1. amorphous gallium-zinc oxide (5:1 Ga:Zn), O atom (neighbours Ga at 1.85 Å (which has 5 O), Ga at 1.90 Å (3 O), Zn at 1.97 Å (5 O); 3.24 Å from the defect) at an O vacancy (charge 0; the missing O was bonded to 3 Ga; nearest metals Ga at 1.5 Å, Ga at 1.7 Å, Ga at 2.9 Å, Ga at 3.0 Å and Zn at 3.5 Å): r²SCAN (remark: such values missed their lab check; a learned potential made the glass) oxygen-17 quadrupolar coupling C_Q 5.78 MHz, quadrupolar asymmetry parameter ηQ 0.37
2. amorphous gallium-zinc oxide (1:5 Ga:Zn), O atom (bonded to 1 Ga and 3 Zn at 1.88 to 2.34 Å), sample 4, generated by quenching, no defect introduced: r2SCAN with semicore states (remark: such values missed their lab check; a learned potential made the glass; the sign means little, as η is near 1) oxygen-17 quadrupolar coupling C_Q 3.28 MHz
3. non-crystalline In–Ga–Zn oxide with [In]:[Ga]:[Zn] = 2:1:1, O atom (bonded to 3 In and 1 Zn; 3.34 Å from the defect) at interstitial H (charge +1; as a hydroxyl; nearest metals Zn at 2.5 Å, In at 2.5 Å, Ga at 2.7 Å, In at 2.7 Å and In at 2.9 Å): r²SCAN (remark: such values missed their lab check; a learned potential made the glass; includes a lasting rearrangement of the glass) oxygen-17 quadrupolar coupling C_Q 3.34 MHz, quadrupolar asymmetry parameter ηQ 0.19
4. amorphous In-Ga oxide (In:Ga = 3:1), O atom (bonded to 3 In and 1 Ga; 3.48 Å from the defect) at interstitial H (charge -1; as H on metal; nearest metals In at 1.8 Å, In at 1.9 Å, In at 2.9 Å, In at 3.2 Å and In at 3.3 Å): LAK on r2SCAN geometries (remark: such values missed their lab check; a learned potential made the glass; usually not the lowest form at this charge) oxygen-17 quadrupolar coupling C_Q 1.49 MHz
5. amorphous indium-gallium oxide (1:1 In:Ga), O atom (neighbours Ga at 1.85 Å (which has 5 O), In at 2.19 Å (3 O), In at 2.27 Å (5 O), In at 2.33 Å (6 O); 2.75 Å from the defect) at an O vacancy holding one H (charge +1; as H on metal; the missing O was bonded to 3 In and 1 Ga; nearest metals In at 2.5 Å, In at 2.5 Å, In at 2.7 Å, Ga at 2.7 Å and In at 3.0 Å): LAK on r2SCAN geometries (remark: such values missed their lab check; a learned potential made the glass; includes a lasting rearrangement of the glass) oxygen-17 quadrupolar coupling C_Q 2.19 MHz, quadrupolar asymmetry parameter ηQ 0.82
6. amorphous indium-gallium oxide (1:2 In:Ga), O atom (bonded to 1 In and 3 Ga; to 2 In and 2 Ga without the defect; 3.95 Å from the defect) at an O vacancy (charge +2; the missing O was bonded to 2 In and 1 Ga; nearest metals In at 1.6 Å, Ga at 2.6 Å, In at 2.6 Å, Ga at 3.1 Å and Ga at 3.6 Å): LAK on r2SCAN geometries (remark: such values missed their lab check; a learned potential made the glass; includes a lasting rearrangement of the glass; the sign means little, as η is near 1) oxygen-17 quadrupolar coupling C_Q 2.37 MHz
7. amorphous indium-zinc oxide (1:2 In:Zn), O atom (bonded to 4 Zn; to 1 In and 3 Zn without the defect; 2.65 Å from the defect) at an O vacancy holding one H (charge -1; as H on metal; the missing O was bonded to 4 Zn; nearest metals Zn at 1.7 Å, Zn at 1.8 Å, Zn at 2.3 Å, Zn at 3.2 Å and Zn at 3.4 Å): HSE06 on r2SCAN geometries (remark: such values missed their lab check; a learned potential made the glass; it may ionize in a larger cell; metals trap two of the electrons, and in HSE06 such forms are almost never as stable as charge +1; includes a lasting rearrangement of the glass) oxygen-17 quadrupolar coupling C_Q 2.73 MHz
8. amorphous Ga-Zn oxide (Ga:Zn = 1:1), O atom (bonded to 3 Ga; 2.75 Å from the defect) at interstitial H (charge -1; as H on metal; nearest metals Ga at 1.5 Å, Zn at 2.8 Å, Zn at 2.9 Å, Ga at 3.1 Å and Ga at 3.2 Å): r²SCAN (remark: such values missed their lab check; a learned potential made the glass; usually not the lowest form at this charge) oxygen-17 quadrupolar coupling C_Q 5.99 MHz, quadrupolar asymmetry parameter ηQ 0.15
9. non-crystalline In–Ga–Zn oxide with [In]:[Ga]:[Zn] = 5:1:6, O atom (bonded to 1 In and 3 Zn; 2.79 Å from the defect) at interstitial H (charge -1; as H on metal; nearest metals Zn at 1.6 Å, Zn at 1.7 Å, In at 3.1 Å, In at 3.4 Å and Zn at 3.4 Å): HSE06 on r2SCAN geometries (remark: such values missed their lab check; a learned potential made the glass; usually not the lowest form at this charge; includes a lasting rearrangement of the glass) oxygen-17 quadrupolar coupling C_Q 4.13 MHz
10. amorphous indium-gallium oxide (2:1 In:Ga), O atom (neighbours Ga at 1.97 Å (which has 6 O), In at 2.06 Å (5 O), In at 2.22 Å (6 O), Ga at 2.30 Å (5 O); 2.05 Å from the defect) at an O vacancy (charge +2; the missing O was bonded to 2 In and 1 Ga; nearest metals In at 2.2 Å, In at 2.2 Å, Ga at 2.9 Å, In at 3.1 Å and Ga at 3.2 Å): LAK on r2SCAN geometries (remark: such values missed their lab check; a learned potential made the glass) oxygen-17 quadrupolar coupling C_Q 2.71 MHz, quadrupolar asymmetry parameter ηQ 0.69
11. non-crystalline In–Ga–Zn oxide with [In]:[Ga]:[Zn] = 1:4:1, O atom (bonded to 2 In and 2 Ga; 3.51 Å from the defect) at interstitial H (charge +1; as a hydroxyl; nearest metals Zn at 2.4 Å, In at 2.7 Å, In at 2.8 Å, Zn at 2.9 Å and Ga at 3.2 Å): r²SCAN (remark: such values missed their lab check; a learned potential made the glass) oxygen-17 quadrupolar coupling C_Q 1.65 MHz, quadrupolar asymmetry parameter ηQ 0.45
12. amorphous indium-gallium oxide (1:5 In:Ga), O atom (neighbours Ga at 1.89 Å (which has 5 O), Ga at 1.91 Å (4 O), In at 2.20 Å (5 O); 2.2 Å from the defect) at an O vacancy holding one H (charge +1; as H on metal; the missing O was bonded to 3 Ga; nearest metals Ga at 1.9 Å, Ga at 2.1 Å, Ga at 2.4 Å, Ga at 3.4 Å and Ga at 3.6 Å): LAK on r2SCAN geometries (remark: such values missed their lab check; a learned potential made the glass; includes a lasting rearrangement of the glass) oxygen-17 quadrupolar coupling C_Q 5.47 MHz, quadrupolar asymmetry parameter ηQ 0.49
13. non-crystalline In–Ga–Zn oxide with [In]:[Ga]:[Zn] = 2:3:1, O atom (bonded to 1 In and 2 Ga; 3.90 Å from the defect) at an O vacancy (charge 0; the missing O was bonded to 2 In and 2 Ga; nearest metals In at 1.9 Å, Ga at 1.9 Å, Ga at 2.4 Å, In at 2.4 Å and In at 3.6 Å): HSE06 on r2SCAN geometries (remark: such values missed their lab check; a learned potential made the glass) oxygen-17 quadrupolar coupling C_Q 5.97 MHz
14. amorphous Ga2O3, O atom (bonded to 3 Ga; 2.81 Å from the defect) at an O vacancy holding two H (charge 0; as two H on metals; the missing O was bonded to 3 Ga; nearest metals Ga at 1.7 Å, Ga at 2.1 Å, Ga at 2.9 Å, Ga at 3.2 Å and Ga at 3.5 Å): r²SCAN (remark: such values missed their lab check; a learned potential made the glass) oxygen-17 quadrupolar coupling C_Q 5.95 MHz, quadrupolar asymmetry parameter ηQ 0.33
15. amorphous In-Ga-Zn oxide (In:Ga:Zn = 3:2:1), O atom (bonded to 2 In and 1 Ga; 2.88 Å from the defect) at an O vacancy holding one H (charge +1; as H on metal; the missing O was bonded to 1 In, 1 Ga and 2 Zn; nearest metals Ga at 1.9 Å, Zn at 2.3 Å, In at 2.5 Å, Zn at 2.6 Å and Ga at 3.2 Å): r²SCAN (remark: such values missed their lab check; a learned potential made the glass; includes a lasting rearrangement of the glass) oxygen-17 quadrupolar coupling C_Q 3.50 MHz, quadrupolar asymmetry parameter ηQ 0.78
16. amorphous In-Zn oxide (In:Zn = 5:1), O atom (bonded to 3 In and 1 Zn; 3.92 Å from the defect) at an O vacancy (charge +2; the missing O was bonded to 3 In; nearest metals In at 2.3 Å, In at 2.5 Å, In at 3.2 Å, In at 3.6 Å and In at 3.7 Å): HSE06 on r2SCAN geometries (remark: such values missed their lab check; a learned potential made the glass; includes a lasting rearrangement of the glass) oxygen-17 quadrupolar coupling C_Q 3.17 MHz